Calculated properties

PBEsol gives orthorhombic Mg5S3SeTe (space group Imm2) a formation energy of -1.23 eV/atom.
PBEsol predicts that tetragonal GaRu2V (space group P4/mmm) has a lowest optical phonon at the zone centre (negative if imaginary) of 126.2 cm⁻¹.
PET-OMat-S (machine-learned potential) predicts that trigonal CGe2PbSi2 (space group P3m1) (under biaxial strain of +1% in the (11-20) plane) has an energy relative to the unstrained cell of 2.081 meV/atom and a mean in-plane stress, positive in tension of 1.554 GPa.
GAM gives La2Ni2ON3 (space group Fmmm) (remark: doubtful: it includes the strain energy of another functional's geometry) an energy of mixing from LaNiO2 and LaNiN2 in the P4/mmm structure of -22.16 meV/atom.
DD-r²SCANH predicts that triclinic K2O5SSe (space group P1) has a theoretical smallest direct gap of 7.956 eV.
r²SCAN+SOC gives orthorhombic IrNb2V (space group Ama2) a formation energy of -0.47 eV/atom.
r2SCAN gives monoclinic Sc2Te3 (space group C2/c) (at a pressure of 2 GPa) a lowest optical phonon at the zone centre (negative if imaginary) of 46.41 cm⁻¹.
r2SCAN predicts that brownmillerite Sr2In2O5 (space group Ima2) (+1.6% uniaxial strain along [100], other dimensions held) has a static dielectric constant of 14.0.
LDA predicts that Cr2Tl (space group I4/mmm) (remark: without LO-TO splitting) has a highest zone-center phonon of 340 cm-1.
r2SCAN gives tetragonal Bi2Mg (space group I4122) a hole mass (harmonic mean over directions) of 0.148 m_e.
B1WC gives trigonal AsCsHK (space group P3m1) a volume of 32.0 Å³/atom.
r2SCAN predicts that rhombohedral AuBaIrNi (space group R3m) (using the BaIrNiCu cell parameters) has a resistivity at 300 K of 18.6 μΩ cm.
r2SCAN predicts that monoclinic CuMgScTe3 (space group P21/m) has a density of 5.563 g/cm³, a mean distance to the nearest neighbour of 2.789 Å, a lattice constant a of 8.028 Å, a lattice constant b of 4.037 Å, a lattice constant c of 9.702 Å and a β of the conventional cell of 101.8 °.
N12-SX gives rhombohedral As2B2BaO7 (space group R32) a theoretical band gap of 5.36 eV.
r2SCAN predicts that Ni5ZnSe (space group P4/mmm) has a lattice constant a of 3.582 Å, a lattice constant c of 6.556 Å, a density of 8.644 g/cm³ and a mean distance to the nearest neighbour of 2.399 Å.
r2SCAN gives orthorhombic Cd2Hg2SeTe3 (space group Fmm2) (remark: doubtful: the gap is so narrow that the bands may be inverted) an electron effective mass of 0.02 m_e.